First-principles data

| formula | space group | measured | functional | result |
|---|---|---|---|---|
| NaBe2(BO3)F2 | C2 | - | r2SCAN | formation energy from the elements -2.99 eV/atom |
| LaTl2LiBr6 | P21/c, no. 14 | - | r²SCAN+rVV10 | E_above_hull 53 meV/atom; atomization energy per atom 3.56 eV/atom; density ρ 5.37 g/cm3; formation enthalpy with spin-orbit coupling -1.581 eV/atom |
| CoMnSeO6 | C2/c | - | r²SCAN+U shifted to the HSE06 gap | calculated onset energy in excess of the band gap E_g 0.19 eV; direct-transition absorption onset at α = 10 × 10⁴ cm⁻¹ 2.18 eV; α_dir(589 nm) 7.7 per μm; maximum theoretical PV efficiency for a 0.5-micrometer-thick absorber (direct absorption only) 23.5 % |
| In6Ag5 | C2/m, no. 12 | - | r2SCAN | NN Ag–Ag separation 2.89 angstrom; shortest Ag–In distance 2.89 angstrom |
| CuCl | Pa-3, no. 205 | CuCl (F-43m): band gap = 3.4 eV | HSE06 | calculated band-gap energy 2.18 eV |
| Sr2AuGa2 | C2/m | - | r2SCAN | elastic stiffness C46 -1.5 GPa |
| InPt4B | C2/c, no. 15 | - | r2SCAN | unscreened Drude ħω_p 5.16 eV; minimum Drude plasma frequency over polarization directions 5.00 eV; plasmonic figure of merit −ε′/ε″ at 633 nm 0.27; solar absorptance of an opaque sample 39 %; luminous transmittance of a 10 nm thick film 32 %; spectral width of the hyperbolic regime 0.00 eV |
| NH4ScAs2O7 | P21/c | - | r²SCAN shifted to the HSE06 gap | long-wavelength refractive index 1.66; ε_∞ 2.77; n(589 nm) 1.68; birefringence in the long-wavelength limit 0.029; birefringence Δn at 589 nm 0.031; Abbe number 49 |